Q: What does HSE12 give for Ge substituting for Sb (site 2 of 4) in In3Ga2PSb4 (space group R3m) (1 in 16)?
A: The electronic DOS in a window of about ±0.4 eV centered on the Fermi energy is 0.108 states/eV per atom.

Q: What does HSE give for neutral Vac$_{Al}$ (site 1 of 5) in Mo$_2$NiAl$_9$ (space group P1, No. 1) (36-atom cell)?
A: The electronic DOS in a window of about ±0.4 eV centered on the Fermi energy is 0.348 states/eV per atom.

Task: estimate the HSE result for Nb6PdGa (space group Pm-3).
Answer: electronic DOS in a window of about ±0.4 eV centered on the Fermi energy 1.044 states/eV per atom

Task: estimate the r2SCAN+rVV10 result for Ti2NbPd8 (space group C2/m).
Answer: electronic DOS in a window of about ±0.4 eV centered on the Fermi energy 0.541 states/eV per atom

Task: estimate the DFT-LDA result for Sc$_4$TaP$_3$N$_2$ (space group Imm2, No. 44).
Answer: electronic DOS in a window of about ±0.4 eV centered on the Fermi energy 0.266 states/eV per atom

Q: What does GGA-PBEsol give for AgIn$_5$ (space group I4/mcm, No. 140)?
A: The electronic DOS in a window of about ±0.4 eV centered on the Fermi energy is 0.402 states/eV per atom.

Q: What does GGA-PBEsol give for Tl$_{Al}$ (12-fold site) in Sr$_3$Al$_{11}$ (space group C2/m, No. 12) (1 in 22)?
A: The electronic DOS in a window of about ±0.4 eV centered on the Fermi energy is 0.387 states/eV per atom.

Q: What does HSE give for Cu$_9$Zn$_2$Ge (space group P4/mmm, No. 123)?
A: The electronic DOS in a window of about ±0.4 eV centered on the Fermi energy is 0.214 states/eV per atom.

Task: estimate the GGA-PBEsol result for Cu$_{Co}$ in Mn$_2$FeCoN$_4$ (space group I$\bar{4}$, No. 82) (1 in 4).
Answer: electronic DOS in a window of about ±0.4 eV centered on the Fermi energy 0.763 states/eV per atom

Task: estimate the r²SCAN result for Pt$_9$Pd$_2$Sb (space group P4/mmm, No. 123).
Answer: electronic DOS in a window of about ±0.4 eV centered on the Fermi energy 1.154 states/eV per atom

Q: What does HISS give for ScCu8Sn3 (space group P3m1)?
A: The electronic DOS in a window of about ±0.4 eV centered on the Fermi energy is 0.266 states/eV per atom.

Q: What does r2SCAN+SOC give for a neutral Ti vacancy (site 1 of 5) in Ti12PtIn3 (space group P4/mmm) (32-atom cell)?
A: The electronic DOS in a window of about ±0.4 eV centered on the Fermi energy is 1.235 states/eV per atom.

Task: estimate the GGA-PBEsol result for Al$_{Ni}$ in PdNi$_2$Se$_2$ (space group C2/m, No. 12) (1 in 16).
Answer: electronic DOS in a window of about ±0.4 eV centered on the Fermi energy 0.700 states/eV per atom

Q: What does GGA-PBEsol give for neutral Mg$_{Cu}$ in Mg$_4$AuCu (space group I422, No. 97) (48-atom cell)?
A: The electronic DOS in a window of about ±0.4 eV centered on the Fermi energy is 0.352 states/eV per atom.

Q: What does SG4 give for Ga substituting for Sn in NiAs-type SnCu (space group P63/mmc) (1 in 16)?
A: The electronic DOS in a window of about ±0.4 eV centered on the Fermi energy is 0.290 states/eV per atom.

Task: estimate the PBEsol+SOC result for Cu3Au-type PdCu$_3$.
Answer: electronic DOS in a window of about ±0.4 eV centered on the Fermi energy 0.398 states/eV per atom

Q: What does HSE12 give for neutral Ar$_{i}$ in Sr$_2$Rh$_5$Zn$_5$ (space group Pmmm, No. 47) (24-atom cell)?
A: The electronic DOS in a window of about ±0.4 eV centered on the Fermi energy is 0.301 states/eV per atom.

Q: What does HSE12+SOC give for TaZn$_2$Al$_5$ (space group C2/m, No. 12)?
A: The electronic DOS in a window of about ±0.4 eV centered on the Fermi energy is 0.286 states/eV per atom.

Task: estimate the HSE result for neutral Vac$_{Ti}$ in TiNb$_2$Sn (space group P4$_2$/mmc, No. 131) (32-atom cell) (remark: doubtful: the average over energy may be far from the value at the Fermi level itself, and can even change the other way).
Answer: electronic DOS in a window of about ±0.4 eV centered on the Fermi energy 0.878 states/eV per atom

Task: estimate the HSE12 result for TaNb$_2$W$_5$ (space group I4/mmm, No. 139).
Answer: electronic DOS in a window of about ±0.4 eV centered on the Fermi energy 0.446 states/eV per atom

Q: What does rev-vdW-DF2 give for Hf$_2$Zr$_2$Se$_3$STe$_4$ (space group Cm, No. 8)?
A: The electronic DOS in a window of about ±0.4 eV centered on the Fermi energy is 0.287 states/eV per atom and the ΔH$_{mix}$ relative to HfZrSe$_2$Te$_2$ (P$\bar{3}$m1) and HfZrS$_2$Te$_2$ (P$\bar{3}$m1) is 0.044 meV/atom.

Task: estimate the r²SCAN result for neutral Zr$_{Ag}$ in Zr$_2$AuAg (space group P4mm, No. 99) (32-atom cell).
Answer: electronic DOS in a window of about ±0.4 eV centered on the Fermi energy 0.641 states/eV per atom

Task: estimate the GGA-PBEsol result for neutral Mo$_{Nb}$ in NbWMo$_2$ (space group P4/mmm, No. 123) (32-atom cell).
Answer: electronic DOS in a window of about ±0.4 eV centered on the Fermi energy 0.491 states/eV per atom

Q: What does r²SCAN give for Ge$_{Sb}$ (site 2 of 2) in Y$_6$As$_2$Sb$_3$Bi (space group P$\bar{1}$, No. 2) (1 in 12)?
A: The electronic DOS in a window of about ±0.4 eV centered on the Fermi energy is 0.149 states/eV per atom.

Q: What does r2SCAN+SOC give for Sn$_{Ga}$ in HfPtGa (space group P$\bar{6}$2c, No. 190) (1 in 12)?
A: The electronic DOS in a window of about ±0.4 eV centered on the Fermi energy is 0.261 states/eV per atom.

Q: What does GGA-PBEsol give for neutral Vac$_{Ag}$ in Hf$_2$AgZn$_2$ (space group P4/mbm, No. 127) (30-atom cell)?
A: The electronic DOS in a window of about ±0.4 eV centered on the Fermi energy is 0.657 states/eV per atom.

Q: What does GGA-PBEsol give for a neutral Hf vacancy in Y2HfRh2 (space group P4/mbm) (30-atom cell)?
A: The electronic DOS in a window of about ±0.4 eV centered on the Fermi energy is 0.727 states/eV per atom.

Task: estimate the r²SCAN result for Co$_2$Sb$_3$ (space group R$\bar{3}$c, No. 167) (remark: doubtful: the average over energy may be far from the value at the Fermi level itself, and can even change the other way).
Answer: electronic DOS in a window of about ±0.4 eV centered on the Fermi energy 0.650 states/eV per atom

Q: What does HSE give for YZr$_2$Cu$_9$ (space group R$\bar{3}$m, No. 166) (remark: doubtful: the average over energy may be far from the value at the Fermi level itself, and can even change the other way)?
A: The electronic DOS in a window of about ±0.4 eV centered on the Fermi energy is 0.500 states/eV per atom.

Q: What does GGA-PBEsol give for PtZn3 (space group I4/mmm)?
A: The electronic DOS in a window of about ±0.4 eV centered on the Fermi energy is 0.226 states/eV per atom.

Q: What does r²SCAN give for Zn$_{Mg}$ (10-fold site) in Mg$_{12}$Sc (space group I4/mmm, No. 139) (2.08% Zn)?
A: The electronic DOS in a window of about ±0.4 eV centered on the Fermi energy is 0.437 states/eV per atom.

Q: What does TASK give for neutral Ca$_{Bi}$ in Ca$_5$Bi$_3$ (space group P6$_3$/mcm, No. 193) (32-atom cell)?
A: The electronic DOS in a window of about ±0.4 eV centered on the Fermi energy is 0.262 states/eV per atom.